P4/nmm PrSF(001) on F-43m GaAs(100) | r²SCAN+rVV10 with HSE06 band edges (remark: 4f levels left out) | VBO (film − the substrate): -2.25 eV | CBO (film − the substrate): -1.47 eV